Compound	Space group	Case	Functional	Remark	Result
bare TiN(100)	-	C atom (bonded to H and 2 C, and to Ti of the surface; one of 2 alike) of intact adsorbed benzaldehyde, coverage 0.86 per nm²	RPBE ΔSCF on r2SCAN+rVV10 geometries	not checked against measurements	core-level C 1s binding-energy shift (relative to C bonded to H and 2 C in gaseous benzaldehyde, 1.39 and 1.39 Å from its heavy neighbours, after adding the adsorbate-free surface's work function) -3.92 eV
elementary step CH4* + * → CH3* + H* on NbSi2(10-12) with Si termination	-	-	rev-vdW-DF2	this method missed its lab check; the surface itself rearranges	activation energy (E_a) relative to the adsorbed reactant state 1.11 eV; transition-state energy referenced to the vapour-phase reactant 0.97 eV
amorphous Al2O3 with 7.2×10¹⁴ OH/cm²	-	Mo(CO)6 adsorbed on a full inhibitor layer of hexanethiol (bound by HexSH + OH* → C6H13S* + H2O; 4.5 per nm²), cell footprint 1.11 nm²	HSE06-D3(BJ)//r2SCAN+rVV10	not checked against measurements; one patch of a glass that a learned potential made; the slab has a lower form	ΔE_ads for the molecularly adsorbed state (negative = stable) -0.49 eV
Cu2O(100) with 5.6 bridging OH per nm² (a model of copper's native oxide)	-	dicarbonyl(methylcyclopentadienyl)(nitrosyl)molybdenum adsorbed, 1.43 nm² cell, gas at 10 Pa	transition-state theory on rev-vdW-DF2//r2SCAN+rVV10	not checked against measurements	log10 of the equilibrium fractional coverage by the intact molecule at 250 °C, ignoring reactions -8.0
B-doped wurtzite GaN with B on 16.7% of cation sites	-	(0001) thin film under -1% biaxial strain, one quasirandom Ga40B8N48 supercell, monodomain state	DFT (LDA)	the same calculation in r2SCAN+rVV10 missed its lab check; functionals disagree widely	d33,f (clamped film, out-of-plane) -0.88 pm/V
Lu-doped wurtzite GaN with Lu on 41.7% of cation sites	-	zero stress, single Ga28Lu20N48 SQS, monodomain state	DFT-HSE06	not checked against measurements	stiffness matrix element C11 244 GPa; stiffness matrix element C12 125 GPa; stiffness matrix element C13 119 GPa; stiffness matrix element C33 197 GPa; stiffness matrix element C44 69 GPa
InGaZnO4 (IGZO)	P2/m, monoclinic	Ir incorporated on the Ga sublattice, Ga and Zn ordered in rows, charge +3, spin 1/2, about Cs symmetry, nucleus: Ga with 4 O at 1.85 to 1.94 Å, 3.24 Å from the atom with the most spin	DFT-HSE06	the isotropic part lacks core polarization	gallium-69 contact hyperfine constant -3.21 MHz; Ga-69 dipolar hyperfine constant A_dip (A∥ = A_iso + 2A_dip) 0.29 MHz
gas-phase dissociation RuMeCl2 → RuMeCl + Cl	-	-	PBE0-D3(BJ)//ωB97X-D3(BJ)	not checked against measurements; a ground state's spin is unsure	BDE at 0 K 3.67 eV
gaseous CI3⁺	-	singlet, cation of: triiodomethyl radical	ωB97X-D3(BJ)	-	energy of zero-point vibrations 0.153 eV
zinc-blende indium phosphide	-	Ta in an interstitial position	DD-RSH-CAM	-	minimum Ta–P interatomic distance in charge state +2 2.37 Å; minimum Ta–P interatomic distance in charge state +1 2.35 Å
atomic C adsorbed on Al/Ni-terminated NiAl(110) precovered with 8.5 CO per nm²	-	0.94 nm² of surface per periodic cell	rev-vdW-DF2	the surface itself rearranges	q_Bader(ads) -2.09 e; adsorption-induced work function change -0.02 eV; highest harmonic vibrational frequency of the adsorbate 617 cm^-1
ZnS (zinc sulfide)	P63mc, hexagonal	intrinsic I_1 fault on the (0001) plane	DFT-r2SCAN	-	dilatation normal to the fault plane -0.009 Å; change in electron potential energy across the fault in the direction of the cation face -0.011 eV
am-HfO2 with 6.7 F per nm² of surface	-	reaction Hf* + 4 F* + HI(g) → Hf vacancy + HfF3I(g) + HF(g) at a top Hf atom (originally bonded to 5 F and 1 O), simulation cell with a 1.19 nm² cross-section parallel to the surface	ωB97M-V//r2SCAN+rVV10	r2SCAN+rVV10 missed its lab check on which materials etch; one patch of a glass that a learned potential made; the surface is metastable, as it has a lower form	overall reaction energy, normalised to the number of atoms removed 4.81 eV
P solute at the bcc W Σ7 (321)[-111] STGB	-	interstitial, 5.32 solute atoms/nm²	PBEsol + Landauer transport	the same calculation in r2SCAN missed its lab check on pure metals' clean boundaries; may not be converged	increase in resistance-area product over the clean boundary 0.61 fΩ m²; Sharvin-corrected specific resistance 1.72 fΩ m²; average reflection probability R 61.1 %; Landauer conductance per unit area 0.3559 ×10¹⁵ S/m²
an extra Ru atom in amorphous MgSiO3	-	mean over cells' lowest sites	PBEsol on r2SCAN geometries	not checked against measurements; a learned potential made the glass; inside a band	(4+/3+) defect level above the top of the valence band -0.07 eV
clean AlN(000-1)-(2×2) with Al adatoms	-	reaction NH3(g) → NH2* + H* (dissociative adsorption; NH2 goes to the Al adatom and H to the N rest atom) at an adatom and the nearest rest atom (bare Al and bare N), cell cross-section 1.00 nm² parallel to the surface	rev-vdW-DF2//r2SCAN+rVV10	r2SCAN+rVV10 missed its lab check on barriers	energy barrier measured from the adsorbed state 0.29 eV; apparent activation energy (TS relative to the separated reactants) -1.42 eV; reverse activation energy 1.54 eV
wurtzite zinc oxide	P63mc, hexagonal	oxygen divacancy (V_O–V_O), energetically preferred configuration in each charge state	DFT-r2SCAN	not checked against measurements	trace of the relaxation volume tensor for q = +2, E_F at the VBM 4.9 Å^3; relaxation volume in charge state +2 with the Fermi level at the conduction band minimum 8.2 Å^3; slope of defect formation energy vs. (001) biaxial tensile strain, charge state +2, Fermi level at VBM -93 meV/%; strain derivative of the defect formation energy for uniaxial stress along [100] (tensile strain positive), charge state +2, E_F at the VBM, minimum over defect orientations -41 meV/%; maximum strain derivative of the defect formation energy over orientations, uniaxial tension along [100], charge state +2, Fermi level at the VBM -3 meV/%
hydroxylated m-ZrO2(-111) with 4.5 × 10¹⁴ bridging OH/cm²	-	reaction O-H* + Ru(EtCp)2 → O-Ru(EtCp)* + EtCpH (Ru(EtCp)2 = bis(ethylcyclopentadienyl)ruthenium) at a full inhibitor layer of trimethoxy(propyl)silane (bound by Si(nPr)(OMe)3 + H* → SiC5H13O2* + CH4O; 2.3 per nm²), 1.33 nm² slab cell, gas phase at 10 Pa	transition-state theory on optB88-vdW//r2SCAN+rVV10	not checked against measurements; from a constrained structure, not a true saddle; with estimated vibrations	Arrhenius activation energy of the surface reaction starting from the adsorbed state at 250 °C 4.64 eV; log10 of the first-order rate constant for reaction of the adsorbed species, in s⁻¹, at 250 °C -32.2; log10 γ (γ = reaction probability per collision) at 250 °C -43.7
monoclinic (P21/c) ZrO2 with Al on 12.5% of the cation sites and Mo on 6.25% of the cation sites	-	stress-free, one quasi-random Zr26Al4Mo2O64 cell	DFT-PBEsol	-	tr(ε^S)/3 (static, relative) 23.7; smallest principal component of the clamped static dielectric tensor 17.0; middle eigenvalue of the static dielectric tensor at fixed strain 22.0; largest principal static dielectric constant at fixed strain 32.2
the aqueous equilibrium [Zn(H2O)6]²⁺ + C6H5O3⁻ ⇌ [Zn(C6H5O3)(H2O)4]⁺ + 2 H2O	-	ligand, in any protonation state: maltolate	LC-ωPBE-D3(BJ)/SMD//B3LYP-D4 with no outer waters	the same calculation in ωB97M-V/SMD missed its lab check; the method's mean absolute error on like measurements is 8.8 log units	common logarithm of the equilibrium binding constant at 25 °C 15.5
H-saturated Si(001)-(2×1) surface	-	neutral N atom on Si's site, calculated in a cell of 2.36 square nanometers	HSE06-D3(BJ)//r2SCAN+rVV10	includes a rearrangement of the surface; its electronic state is in doubt; its k-points omit Γ, so the gap may be too wide	calculated gap of the thin slab with its surface states (with N in the top atomic layer) 0.37 eV; highest occupied level of the slab (with N in the top atomic layer, relative to vacuum) -3.78 eV; lowest unoccupied level of the slab (with N in the top atomic layer, relative to vacuum) -3.41 eV
hydrogen-terminated Si(111) surface	-	reaction SiHCl3(g) + H* → SiHCl2* + HCl(g) (exchange with a surface group; the two bonds swap partners) at a surface Si atom, calculated in a cell of 1.15 square nanometers	rev-vdW-DF2//r2SCAN+rVV10	not checked against measurements	reactant adsorption energy (negative if bound) -0.27 eV; ΔE_rxn (separated reactants → separated products) 0.49 eV; reaction energy ΔE_r before product desorption, referenced to the separated reactants 0.27 eV; ΔE_des (gaseous product) 0.22 eV
α-cristobalite SiO2 (101) with silanol number α_OH = 4.9 nm⁻² (single silanols)	-	adsorbed product of the step O-H* + Hf(MeCp)2Me(OMe) → O-Hf(MeCp)2(OMe)* + CH4, θ = 0.61 nm⁻²	r2SCAN on r2SCAN+rVV10 geometries	the product may have lower forms	ΔVL on adsorption with respect to the adsorbate-free substrate -0.86 eV
splitting of surface-bound C2H2 into surface-bound CHC and H on the Ni/Si-terminated (111) face of NiSi already carrying 13.0 adsorbed silicon atoms per square nanometer	-	1.16 nm² of surface per periodic cell	optB88-vdW//rev-vdW-DF2	the same calculation in rev-vdW-DF2 missed its lab check on clean surfaces' barriers	activation energy (E_a) relative to the adsorbed reactant state 1.68 eV; transition-state energy relative to the separately adsorbed products 1.17 eV; transition-state energy referenced to the vapour-phase reactant -0.83 eV; E_TS(covered) − E_TS(clean), both relative to the gas phase -0.01 eV
isolated Cr⁰–Hf⁰ atom pair	-	for the lowest-energy unrestricted determinant found	scalar-relativistic MP2	less sure, as one determinant describes the pair poorly; unlike r2SCAN's	number of unpaired electrons (n_α − n_β) at r = 1.6 Å 0.00; number of unpaired electrons (n_α − n_β) at r = 1.8 Å 0.00
Si-Si bond cleavage in SiH2(OH)-SiH2SiH3 (a cluster model of silicon) by HF in aqueous solution	-	with 3 extra explicit water molecules and 1 M etchant, via an associative route	LC-ωPBE-D3(BJ)/SMD//B3LYP-D4	this method missed its lab check; the change with temperature is unreliable	log10 of the Eyring rate constant per bond (s⁻¹) at 80 °C and 1 M etchant -2.5
TiO2 in its rutile form	-	pseudomorphic (101) film on RuO2, single-domain P21/c phase, ideal rutile frame, at 0 K and constant strain	DFT-PBEsol	the same calculation in r2SCAN+rVV10 missed its lab check; undoped rutile TiO2 comes out much too soft	cross-plane relative permittivity ε_r from the D–E chord between ±1 MV/cm 323; field-induced polarization perpendicular to the film at 1 MV/cm 28.47 μC/cm²; dielectric energy storage density under a field of 1 MV/cm perpendicular to the film 10.81 J/cm³
process [VCl5(H2O)](aq) → [VCl5](aq) (octahedral singlet to trigonal bipyramidal singlet)	-	water in the balanced reaction taken as liquid	ωB97M-V/SMD//B3LYP-D4 with no outer waters	not checked against measurements	change in standard Gibbs free energy at 25 °C 14.8 kJ mol⁻¹
hydroxylated bixbyite In2O3(111) surface with a bridging OH density of 3.4 nm⁻²	-	reaction O-GaMe2* + H2O → O-GaMe(OH)* + CH4 (co-reactant's ligand exchange; following O-H* + GaMe3 → O-GaMe2* + CH4; the grafted Ga is bonded to one O and one OH of the surface), cell cross-section 1.78 nm² parallel to the surface	transition-state theory on ωB97M-V//r2SCAN+rVV10	r2SCAN+rVV10 missed its lab check on barriers; the barrier may be largely the molecule's release from another site	log10(k/s⁻¹) from the adsorbed state at 400 °C 3.4
wurtzite GaN	P63mc	vacancy of Ga next to interstitial F, charge +1, spin 3/2, about C3v symmetry, nucleus: Ga with 4 N at 1.94 to 1.98 Å, 4.94 Å from the atom with the most spin	PBEsol on HSE06 geometries	a state with opposed spins is lower; the ground state is unsure	⁶⁹Ga quadrupole coupling constant 9.15 MHz; N↑ − N↓ in the atom's Voronoi cell 0.001 electrons
amorphous TiO2 with 4.1×10¹⁴ OH/cm²	-	reaction O-H* + Ti(NMe2)4 → O-Ti(NMe2)3* + HNMe2 (Ti(NMe2)4 = tetrakis(dimethylamido)titanium) at a full inhibitor layer of aniline (bound by aniline + OH* → C6H6N* + H2O; 2.7 per nm²), 1.46 nm² slab cell, gas phase at 10 Pa	transition-state theory on HSE06-D3(BJ)//r2SCAN+rVV10	not checked against measurements; a surface atom is drawn up, over an unknown barrier; one patch of a glass that a learned potential made; with estimated vibrations	Arrhenius activation energy for product desorption into the gas phase at 250 °C 1.09 eV; log10 of the first-order rate constant for desorption of the gaseous product in s⁻¹ at 250 °C 7.7
amorphous In-Ga-Zn oxide (In:Ga:Zn = 1:3:6)	-	O atom (neighbours Ga at 1.78 Å (which has 4 O), Zn at 1.91 Å (4 O), In at 2.08 Å (6 O)), defect-free, quenched sample 2, 1 eV broadening, energy scale calibrated to ZnO's measured peak	r2SCAN with a full core hole	not checked against measurements; a learned potential made the glass	O K-edge σ_abs at peak 1 of 2 0.86 Mb; O K-edge XAS peak cross-section (peak 2 of 2) 0.59 Mb